{"compound": "hexagonal MoP", "space_group": "P-6m2, No. 187", "system": "unsupported 0.65-nm-thick nanosheet with (11-20) faces, made, 4 atomic layers thick, top surface covered by an ordered chlorine overlayer at 5.6 atoms nm⁻², T = 300 K, current ∥ [0001]", "method": "PBEsol + non-self-consistent spin-orbit coupling on rescaled r2SCAN geometries", "remark": "not checked against measurements; functionals differ widely on its moments; the adsorbed atoms are so close that they probably repel and overlap", "conductance per unit width in the ballistic limit [G₀/nm]": 5.13, "conductance per unit cross-section in the ballistic limit [×10¹⁵ S/m²]": 0.618, "ballistic conductance per area normalized to the bulk value": 0.816, "σ/σ_bulk (same constant τ)": 0.361, "G_bal/G_bal,clean along the same crystal direction": 0.941}
{"compound": "CH₃CH(CH₃)OH* dissociation to CH₃CH(CH₂)OH* + H* on PF₃/Ir(111) with 2.9 PF₃ species/nm²", "system": "periodic surface cell of 1.03 square nanometres", "method": "RPBE//rev-vdW-DF2", "intrinsic activation energy of the surface step, from the adsorbed reactant [eV]": 1.08, "change in apparent activation energy relative to the clean surface, both measured from the gas phase [eV]": 0.22}
{"compound": "interstitial Mn atom in organosilicate glass (SiCOH) with CH3:Si = 1:1", "system": "charge state q = +2, electron chemical potential at midgap, average over the cells' most stable sites", "method": "PBEsol on r2SCAN geometries", "remark": "not checked against measurements; the glass is a bond-switching model", "incorporation energy with respect to bulk Mn [eV]": 4.03, "incorporation energy relative to an isolated Mn atom [eV]": -0.52}
{"compound": "single Co atom on freestanding 1T-PtS₂ monolayer with two S vacancies at nearest sites on opposite faces", "method": "r2SCAN+rVV10", "remark": "not checked against measurements; the empty opening is metastable; assumes that the spin changes freely; leaving the opening costs more", "through-sheet diffusion barrier from where the atom lands [eV]": 0.68}
{"compound": "NH₂/NH-terminated β-Si₃N₄(10-10) (4.5 NH₂ nm⁻², 4.5 NH nm⁻²)", "system": "band of the rock of NH2 bonded to Si (the higher in wavenumber of 2 such; 2 modes per cell) at the reacting site after the step N-H* + HfCl4 → N-HfCl3* + HCl, slab model with a cell area of 1.3 nm²", "method": "rev-vdW-DF2", "remark": "not checked against measurements; the product may have lower forms", "IR band intensity per simulation cell (electric field along the surface normal) [km/mol]": 0.7}
{"compound": "clean AlN(10-10) slab", "system": "surface Al atom (bonded to 3 N, and to F of the adsorbate; 0.2 Å below the adsorbate-free surface's top heavy atom; one of 2 alike) beside intact adsorbed hexafluoroacetylacetone (enol), surface concentration Γ = 1.08 nm⁻²", "method": "r2SCAN ΔSCF on r2SCAN+rVV10 geometries", "remark": "its lab check passed, but had no case like this; at best metastable, as a reacted form is lower", "Al 2p3/2 core-level shift with respect to the substrate line [eV]": 0.79, "Al 2p3/2 initial-state shift vs. the substrate line [eV]": 0.52, "Al 2p3/2 final-state shift vs. the substrate line [eV]": 0.27}
{"compound": "β-Ga₂O₃", "space_group": "C2/m, No. 12", "system": "sulfur-for-oxygen substitution (S_O), charge +3, spin 1/2, on the O site with 3 Ga at a mean 1.91 Å, about C1 symmetry, nucleus: O with 3 Ga at 1.86 to 1.98 Å, 2.7 Å from the atom with the most spin", "method": "PBEsol on HSE06 geometries", "remark": "this charge is never the stable one", "Fermi contact hyperfine coupling a_iso of ¹⁷O [MHz]": -14.3, "anisotropic ¹⁷O hyperfine coupling constant b (A∥ = a + 2b) [MHz]": -14.8, "e²qQ/h for ¹⁷O [MHz]": 3.67, "atomic spin population (Voronoi partitioning) [electrons]": 0.096}
{"compound": "surface reaction cyclo[C(CH₃)CH(SiI₂)CHCHCH]* → (MeCp)* + SiI₂* on the Sc/Si-terminated ScSi(010) slab, axes labelled so that c < a < b", "method": "harmonic transition-state theory on rev-vdW-DF2", "remark": "this method missed its lab check on barriers; a reactant or product has no intact minimum", "lg(k_fwd/s⁻¹) at 200 °C": 8.1, "lg(k_fwd/s⁻¹) at 300 °C": 8.9, "lg(k_fwd/s⁻¹) at 400 °C": 9.6}
{"compound": "polar o-ZrO₂ with 12.5% of the cations replaced by Al and 3.12% of the O sites left vacant as compensation", "system": "Zr₂₈Al₄O₆₂ SQS (one configuration), (111) film strained biaxially by +2%, collective polarization reversal, anions crossing the cation planes, Pbcm-mediated", "method": "HSE06 on r2SCAN+rVV10 geometries", "remark": "not checked against measurements; the polar phase is strongly distorted", "ferroelectric switching energy barrier [meV per formula unit]": 170.1}
{"compound": "cubic Sc₂O₃", "space_group": "Ia-3, No. 206", "system": "fluorine-for-oxygen substitution paired with a nitrogen-for-oxygen substitution (F_O–N_O), charge state -1, C1 symmetry", "method": "r2SCAN", "interatomic distance d_N–Sc from the defect N, averaged over 3 adjacent Sc atoms [Å]": 2.063, "interatomic distance d_F–Sc from the defect F, averaged over 2 adjacent Sc atoms [Å]": 2.147, "net integrated spin magnetization [μB]": 1}
{"compound": "amorphous MgSiO3", "system": "reaction Si-O + H2 → Si-H + H-O of one molecule with one Si-O bond, at one 1.73 Å bond picked as typical, with the attacked Si bonded to 4 O, and the leaving O to 2 Si and 1 Mg at angles of 94° and 158° to the bond", "method": "r2SCAN on r2SCAN+rVV10 geometries", "remark": "the same calculation in r2SCAN+rVV10 missed its lab check on reaction energies; a learned potential made the glass; other bonds change too; the search is unsure in glasses with a metal", "net reaction energy E_rxn (reference: molecule in vacuum and empty glass matrix, negative values favorable) [eV]": 1.86}
{"compound": "amorphous SiO₂ surface with F at an areal density of 4.1 atoms/nm²", "system": "C atom (bonded to 3 C and Hf; one of 2 alike) of intact adsorbed Hf(MeCp)2Me(OMe), surface concentration Γ = 0.69 nm⁻²", "method": "r2SCAN on r2SCAN+rVV10 geometries", "remark": "one small patch, and a learned potential made the glass; the surface is metastable, as it has a lower form; partly dissociated, with a bond stretched by over 18%", "atoms-in-molecules (AIM) charge on C in the ground state [e]": 0.01, "C Bader charge (core-hole state, incl. hole charge) [e]": -1.25, "Bader electrons gained by the adsorbate upon core-hole creation (overestimates the charge transfer)": 0.06, "initial-state C 1s CLS range over like atoms (max − min) [eV]": 0.16}